Simulation summary

When Ca<sub>2</sub>N<sub>2</sub>F (C2/c) (+1% equibiaxial strain in (001)) is calculated with GGA-PBEsol (remark: without LO-TO splitting), the highest zone-center phonon frequency is 1261 cm⁻¹.